TiIrSn in F-43m
functional: r²SCAN
calculated density: 10.14 g/cm^3
energy relative to the most stable decomposition products: 59 meV per atom
atomization energy per atom: 5.69 eV atom⁻¹
DOS at EF: 0.86 per eV per atom

La2RuTl in P4/mmm
functional: r2SCAN+rVV10
calculated density: 9.19 g/cm^3
energy relative to the most stable decomposition products: 62 meV per atom
atomization energy per atom: 4.72 eV atom⁻¹
DOS at EF: 0.67 per eV per atom

CdBeSiSe4 in I-4
functional: r²SCAN
calculated density: 4.69 g/cm^3
energy relative to the most stable decomposition products: 31 meV per atom
atomization energy per atom: 3.49 eV atom⁻¹

Ba3Re2Os4P6 in I4/mmm
functional: r²SCAN
calculated density: 9.45 g/cm^3
energy relative to the most stable decomposition products: 19 meV per atom
atomization energy per atom: 5.68 eV atom⁻¹
DOS at EF: 0.46 per eV per atom

Pd2ZrAl in P63/mmc
functional: r²SCAN
calculated density: 8.11 g/cm^3
energy relative to the most stable decomposition products: 25 meV per atom
atomization energy per atom: 5.20 eV atom⁻¹
DOS at EF: 0.76 per eV per atom

Cs6Al4O9 in R-3m
functional: r²SCAN
calculated density: 4.74 g/cm^3
energy relative to the most stable decomposition products: 11 meV per atom
atomization energy per atom: 4.83 eV atom⁻¹

CsNaPd4P4 in Amm2
functional: r²SCAN
calculated density: 5.24 g/cm^3
energy relative to the most stable decomposition products: 50 meV per atom
atomization energy per atom: 3.71 eV atom⁻¹
DOS at EF: 0.23 per eV per atom

Na4B2O5 in C2/c
functional: r²SCAN
calculated density: 2.63 g/cm^3
atomization energy per atom: 5.01 eV atom⁻¹